Simulation summary

Crystal & Symmetry & Case & Functional & E$_{vac}$ − E$_F$ [eV] \\
\hline
Y2RhNiAl & Imm2 & (100) surface, 4.1 Å film & DFT (PBEsol) & 3.36 \\
MgLa$_4$Cu & P4/mmm, No. 123 & (101) surface, film 10.6 angstroms in thickness & r2SCAN+SOC & 2.81 \\